Computed values

hybrid DFT (HSE06) run on Hf4VN4 (110) surface (I4/m, No. 87), 14.6 Å film finished: calculated band gap E_g = 0.00 eV
HSE06+D3 run on YInSeS2 (Cm, No. 8) finished: calculated band gap E_g = 1.31 eV